First-principles data

Task: estimate the DFT (PBEsol) result for a nanosheet of SnSe (tin(II) selenide) (+3% biaxial strain in its plane).
Answer: average nearest-neighbor distance 2.683 Å, thickness between the outermost atoms 2.684 Å, distance from selenium to the closest atom in its first coordination shell 2.683 Å and maximum first-shell Se–neighbour separation r_max 3.261 Å

Q: What does DFT (PBE) give for Ti7Cu3Al4 (P4mm, no. 99) (-2% biaxial strain in the (001) plane)?
A: The length of lattice vector a is 2.760 Å, the c is 27.84 Å, the crystallographic density Dx is 4.961 g/cc, the average nearest-neighbor distance is 2.738 Å, the distance from aluminum to the closest atom in its first coordination shell is 2.760 Å and the maximum first-shell Al–neighbour separation r_max is 2.861 Å.

Task: estimate the Stillinger-Weber (force field) result for a nanosheet of WSSe (remark: without LO-TO splitting).
Answer: top zone-centre optical mode 483 cm-1

Task: estimate the HSEsol result for Sr2MnWO6 (Fm-3m, no. 225) (on the lattice of Sr2CuWO6).
Answer: net magnetization 0.50 μB per atom